According to DFT (r2SCAN), Li4TmY3Se8 in R-3m has a nearest neighbours (Li–Se) of 2.83 Å, a nearest neighbours (Tm–Se) of 2.83 Å and a nearest neighbours (Y–Se) of 2.85 Å. At the r²SCAN+U level, monoclinic Ga2MnAc3O9 in #12 shows an electrons per atom (filled shells, Mn 3d) of 4.9, a band centre from the valence band top (filled shells, Mn 3d) of -4.27 eV, an electrons per atom (filled shells, Ga 4s) of 0.4, a band centre from the valence band top (filled shells, Ga 4s) of -7.54 eV, an electrons per atom (filled shells, Ga 4p) of 0.7 and a band centre from the valence band top (filled shells, Ga 4p) of -5.39 eV. At the r²SCAN+rVV10 shifted to the HSE06 gap level, rhombohedral ScHBr2 in #160 shows an onset of direct absorption at 1 per μm of 3.71 eV, a calculated onset above band gap of 0.18 eV, an onset of direct absorption at 10 per μm of 3.84 eV, a direct absorption at 589 nm of 0.00 per μm and an efficiency of an ideal solar cell 0.5 μm thick by direct absorption of 0.5 %. According to DFT (r2SCAN), TiCuAuZn in F-43m has a bulk modulus of 150 GPa.